Formula, Symmetry, Case, Method, Remark, Result
La2Ag2O5, C2/m, "(100) surface, 6.1 Å film", HSE, -, N(E) within ~0.2 eV of EF 0.213 states/eV per atom
ZnSc2Mg, P4/mmm, -, OFR2, -, N(E) within ~0.2 eV of EF 0.969 states/eV per atom
hexagonal Pt3U (0001), -, 9.9 Å film, DFT-LDA, -, N(E) within ~0.2 eV of EF 1.900 states/eV per atom; spin polarisation of the electronic states near the Fermi level 75.72 %; highest spin magnetic moment among all atomic sites 1.519 Bohr magnetons
Ir2HfSc (100), I4/mmm, 6.6 Å film, BEEF-vdW, -, N(E) within ~0.2 eV of EF 0.613 states/eV per atom
MgY2Au, P4/mmm, -, mBEEF, -, N(E) within ~0.2 eV of EF 0.713 states/eV per atom; Fermi-surface average of vF 4.110 10⁵ m/s
SrPdSb, -, "(11-20) film, about 9 Å thick (on the ordered crystal's own axes), with Bi for the outermost Sb", HSE, doubtful, N(E) within ~0.2 eV of EF 0.526 states/eV per atom
Nb2Ta2Ti, C2/m, -, mBEEF, -, N(E) within ~0.2 eV of EF 1.486 states/eV per atom
GaAuZr (11-20), P-6m2, 8.7 Å film, DFT-LDA, -, N(E) within ~0.2 eV of EF 0.871 states/eV per atom
Al2Ga2YLa (11-20), P-3m1, 6.4 Å film, GGA-PBEsol, -, N(E) within ~0.2 eV of EF 0.797 states/eV per atom
Sn2Ag2Ba3 (001), C2/m, 7.8 Å film, DFT-LDA, -, N(E) within ~0.2 eV of EF 1.093 states/eV per atom
AlGa2Pt2 (11-20), P-3m1, 12.7 Å film, HSE12, -, N(E) within ~0.2 eV of EF 0.242 states/eV per atom
MoWC, P-3m1, -, r²SCAN, -, N(E) within ~0.2 eV of EF 0.462 states/eV per atom
CrTi2CN2 (001), Immm, 13.3 Å film, optB88-vdW, -, N(E) within ~0.2 eV of EF 0.503 states/eV per atom; spin polarisation of the electronic states near the Fermi level 24.01 %; highest spin magnetic moment among all atomic sites 2.017 Bohr magnetons
AlMg3Sr4 (110), P4/mmm, 11.4 Å film, r2SCAN+rVV10, doubtful, N(E) within ~0.2 eV of EF 0.965 states/eV per atom
Bi2In3Ba2 (100), C2/m, 11.5 Å film, HSE, -, N(E) within ~0.2 eV of EF 0.430 states/eV per atom
Mo2SeTe3, Pm, -, rVV10, -, N(E) within ~0.2 eV of EF 0.335 states/eV per atom; VRH shear modulus G 19.99 GPa; modulus of elasticity (Hill average) 51.49 GPa; ν (Hill average) 0.288